compound  symmetry  system  functional  remark  result
4H-SiC  P63mc, no. 186  (O_C–O_i) defect complex, 4H polytype, charge 0, C1 but nearly Cs symmetry, local vibrational mode: the highest of 3, an asymmetric Si-O-Si stretch  r²SCAN  -  ¹⁶O → ¹⁸O isotope shift of the harmonic frequency (both defect O atoms substituted) -47.9 1/cm
gas-phase reaction Sb(SiMe3)3 + HF → Sb(SiMe3)2F + SiHMe3  -  -  ωB97M-V//PBE0-D3(BJ)  not checked against measurements  enthalpy change of the reaction at 298 K 22.3 kJ mol⁻¹; reaction Gibbs free energy at 298 K and 1 bar 6 kJ mol⁻¹; reaction Gibbs free energy at 500 K and 1 bar -6 kJ mol⁻¹; reaction Gibbs free energy at 700 K and 1 bar -17 kJ mol⁻¹
pristine TiN(100)  -  reaction MoF6 → MoF5* + F* at a full inhibitor layer of acetic acid (bound by AcOH → C2H3O2* + ½ H2; 5.6 per nm²), 1.78 nm² cell  optB88-vdW//r2SCAN+rVV10  not checked against measurements; other bonds change too; the inhibitors move aside, over an unknown barrier  E(adsorbed products) − E(separated reactants) -1.55 eV
dimerized Si(100) (2×1) with a monolayer of F, one on each dimer atom  -  surface Si atom (bonded to 3 Si, and to Cl of the adsorbate; 1.5 Å below the adsorbate-free surface's top heavy atom) beside reacted BCl3 (split into BCl2F (with F from the slab, with no bond to the surface) and Cl (on Si)), coverage 0.85 per nm²  HSE06 ΔSCF on r2SCAN+rVV10 geometries  its lab check passed, but had no case like this; other products may be lower  EB(Si 2p3/2) (adsorbate-free surface E_vac = 0, calibrated to one experimental line) 106.58 eV; Si 2p3/2 relative binding energy (substrate line set to zero) 0.86 eV
Zn+Ta co-substituted rocksalt GaN (cation-site fractions: 33.3% Zn, 16.7% Ta)  -  stress-free, one quasi-random Ga24Zn16Ta8N48 cell  r²SCAN  the same calculation in r2SCAN+rVV10 missed its lab check  energy difference from the wurtzite phase, E − E_wurtzite 514.8 meV per formula unit
N2O adsorption complex on an isolated two-dimensional MoS2 single layer  -  coverage 0.72 per nm², intact  r2SCAN+rVV10  -  net Bader charge of the adsorbate -0.01 e; E_vac(after adsorption) − E_vac(before adsorption) -0.02 eV
AlBrCl(a) → AlCl(a) + Br(a) on the Al-terminated (110) face of Al3Ti  -  -  RPBE//rev-vdW-DF2  -  intrinsic activation energy of the surface step, from the adsorbed reactant 0.26 eV
Ba-substituted polar orthorhombic Hf0.5Zr0.5O2 with Ba on 3.12% of cation sites and 1.56% of the O sites vacant to compensate it  -  (001) film at +3% biaxial strain, one quasi-random Zr16Hf15BaO63 cell, single domain, axis 1 the long one and 3 along the polarization as counted from fluorite  GGA-PBEsol  not checked against measurements  effective piezoelectric coefficient d33,f of a clamped film along the film normal -11.39 pm/V
bare Co(0001)  -  F atom (in F5Mo; bonded to Mo) of reacted MoF6 (split into F5Mo (on Co) and F (on Co)), coverage 1.19 per nm²  r2SCAN+rVV10  other products may be lower  F–Mo bond length 1.85 Å; height h above the top non-H atom of the adsorbate-free slab 3.8 Å
alpha-quartz SiO2  -  (F_O–Ge_Si) defect complex, charge -1, atom: Ge with 3 O at 1.79 to 1.81 Å and 1 Si at 2.50 Å, part of the defect  r2SCAN ΔSCF  such values missed their lab check  Ge 2p core-level shift with respect to Ge_Si in the 0 charge state -2.29 eV; initial-state term of ΔEB(Ge 2p) (reference: Ge on the Si site, defect charge 0) -1.92 eV; final-state relaxation contribution to the Ge 2p BE shift (reference: Ge on the Si sublattice at charge 0) -0.37 eV
Al2SiO5 with an amorphous structure  -  reaction Si-O + HF → Si-F + H-O of one molecule with one Si-O bond, at one 1.63 Å bond picked as typical, with the attacked Si bonded to 4 O, and the leaving O to 2 Si at an angle of 170° to the bond  r2SCAN on r2SCAN+rVV10 geometries  the same calculation in r2SCAN+rVV10 missed its lab check on reaction energies; a learned potential made the glass; other bonds change too; the search is unsure in glasses with a metal  reaction energy relative to the gas-phase molecule and the pristine glass (negative = exothermic) 0.07 eV
gas-phase ion-pair formation e⁻ + SiMe2(NC4H8) → SiMe(NC4H8)⁺ + CH3⁻ + e⁻  -  ligand: pyrrolidino  CCSD(T)//ωB97X-D3(BJ)  not checked against measurements  thermochemical threshold at 0 K 9.42 eV
W solute at the (10-12)[1-210] STGB in hcp Ru  -  substituting for Ru, 5.84 solute atoms per nm²  PBEsol + Landauer transport  the same calculation in r2SCAN missed its lab check on pure metals' clean boundaries; may not be converged  excess specific resistance relative to the clean boundary 0.004 fΩ m²; resistance-area product 0.548 fΩ m²; average reflection probability R 48.7 %; G/A (Landauer) 0.8888 ×10¹⁵ S/m²
gaseous SiCl3(NEt2)  -  name: trichloro(diethylamino)silane  ωB97X-D3(BJ)  -  shortest Si–Cl bond length (central atom to ligand) 2.031 Å; max. central atom-ligand distance d(Si-Cl) 2.044 Å; Si-N internuclear distance 1.679 Å; smallest Cl–Si–Cl bond angle 105 °; ∠(Cl–Si–Cl)_max 109 °; θ_min(Cl–Si–N) 110 °
the reaction CCHCHCHCHO* + O* → CCHCHCHCO* + OH* on Ni(111)  -  -  harmonic transition-state theory on RPBE//rev-vdW-DF2  -  log₁₀(k1/s⁻¹), forward step, per site with θ = 1 for each adsorbed reactant, T = 200 °C -0.8; log₁₀(k1/s⁻¹), forward step, per site with θ = 1 for each adsorbed reactant, T = 300 °C 1.7; log₁₀(k1/s⁻¹), forward step, per site with θ = 1 for each adsorbed reactant, T = 400 °C 3.5; log10 of the reverse rate constant in s⁻¹ at 300 °C, per site at unit coverages -0.2
wurtzite CdSe  P63mc, no. 186  Ti_Cd center, with the pure elements as reservoirs  HSE  a hybrid suits this metal reservoir poorly; not checked against measurements  defect formation energy with EF halfway between the VBM and CBM -1.19 eV; ground-state defect charge for EF − EV = Eg/2 1 e; defect formation energy at the valence band maximum (q = +2) -2.42 eV; defect formation energy at the valence band maximum (q = +1) -1.98 eV; defect formation energy at the valence band maximum (q = 0) -0.58 eV